Calculated properties

Task: estimate the M08-SO result for FeSi₂ (Cmce).
Answer: calculated smallest direct gap 3.984 eV
Experimentally, FeSi2 (Cmce) has a smallest direct gap of 0.85 eV (β, 298 K, optical measurements).